At the DFT-r2SCAN level, yttrium bismuth tungsten oxide (Y6Bi17WO36) [P1, triclinic] (remark: the magnetic order is undecided) shows a net spin moment of 0.0 μB/atom.
At the optB86b-vdW level, moncheite (platinum ditelluride) shows a net spin moment of 0.0 μB/atom.
At the B3LYP level, Al27AsP26 [F-43m, cubic] shows a net spin moment of 0.0 μB/atom.
According to r2SCAN+rVV10, calcium monoaluminate (CaAl2O4) [P6322, hexagonal] has a net spin moment of 0.0 μB/atom.
According to r2SCAN+U, rubidium copper fluoride (RbCuF4) [I4/mcm, tetragonal] has a net spin moment of 0.0 μB/atom.
At the HSE06+D3 level, BiAsSe3 [Pnma, orthorhombic] shows a net spin moment of 0.0 μB/atom.
At the DFT-PBEsol level, LaPd2Ga intermetallic [Pnma, orthorhombic] shows a net spin moment of 0.0 μB/atom.
According to DFT-r2SCAN, ThIr3 intermetallic [R-3m, rhombohedral] has a net spin moment of 0.0 μB/atom.
According to r2SCAN+rVV10, lithium bismuth sulfide (LiBi3S5) [C2/m, monoclinic] has a net spin moment of 0.0 μB/atom.
According to r2SCAN+rVV10, CdIn4As4Se [R3m, rhombohedral] has a net spin moment of 0.0 μB/atom.
At the DFT-r2SCAN level, cobalt gallium aluminum oxide (CoGa14AlO24) [P1, triclinic] shows a net spin moment of 0.0 μB/atom.
According to DFT-r2SCAN, Ti5Sn intermetallic [Cmmm, orthorhombic] has a net spin moment of 0.0 μB/atom.
According to DFT-r2SCAN, Sc5HfO2N4 [C2/m, monoclinic] has a net spin moment of 0.0 μB/atom.
At the r2SCANh level, B16As8P7N [I-4, tetragonal] shows a net spin moment of 0.0 μB/atom.
At the r2SCAN+rVV10 level, HfTaGe [Pnma] shows a net spin moment of 0.0 μB/atom.
According to r2SCAN0, lutetium yttrium bismuth oxide (Lu8Y7BiO24) [P-3m1, trigonal] has a net spin moment of 0.0 μB/atom.
According to r2SCAN+rVV10, Na2BrCl [R-3m, rhombohedral] has a net spin moment of 0.0 μB/atom.
At the DFT-HSE06 level, Cs12SrHg11Sb12Se36 [Cm, monoclinic] shows a net spin moment of 0.0 μB/atom.
At the DFT-r2SCAN level, ZrCuGa intermetallic [P63/mmc, hexagonal] shows a net spin moment of 0.0 μB/atom.
At the DFT-r2SCAN level, PbTiO3 [Amm2] shows a net spin moment of 0.0 μB/atom.
According to DFT-r2SCAN, Zr3Ga intermetallic [Pm-3m, cubic] has a net spin moment of 0.0 μB/atom.
At the DFT-r2SCAN level, yttrium hafnium oxide (Y3HfO6) [P21/m, monoclinic] shows a net spin moment of 0.0 μB/atom.
According to DFT-r2SCAN, Pt5GeP [P4/mmm, tetragonal] has a net spin moment of 0.0 μB/atom.
At the DFT-r2SCAN level, MAX-phase Mn2GaC shows a net spin moment of 0.0 μB/atom.
At the r2SCAN+rVV10 level, Hg4Te3Se [I-42m, tetragonal] shows a net spin moment of 0.0 μB/atom.
According to r2SCAN+rVV10, PKU-5 (Al4B6O15) has a net spin moment of 0.0 μB/atom.
At the DFT-r2SCAN level, Na2MgSiO4 [Pc, monoclinic] shows a net spin moment of 0.0 μB/atom.
According to r2SCAN+rVV10, bismuth indium selenide (Bi3In3Se8) [R-3m, rhombohedral] has a net spin moment of 0.0 μB/atom.
At the DFT-r2SCAN level, barium yttrium oxide (Ba3Y2O6) [I4/mmm, tetragonal] shows a net spin moment of 0.0 μB/atom.
At the r2SCAN+rVV10 level, In4GeSb2Te [I-42m, tetragonal] shows a net spin moment of 0.0 μB/atom.
According to DFT-r2SCAN, Hf3MnFe8 intermetallic [R3m, rhombohedral] has a net spin moment of 1.6 μB/atom.
According to DFT-r2SCAN, SnO(SO4) [C2/c] has a net spin moment of 0.0 μB/atom.